First-principles data

formula, functional, length of the Hf-F bond to the dissociating ligand before dissociation [Å], summed Wiberg-Mayer bond order to the departing ligand, relaxed stretching force constant of the bond being broken [N/m], Bader charge of the leaving ligand in the reactant [e], electronic dissociation energy with fragments kept at their geometries in the reactant [kJ mol⁻¹]
gas-phase reaction Hf(MeCp)F3 → Hf(MeCp)F2 + F, PBE0-D3(BJ), 1.907, 0.82, 392, -0.72, 672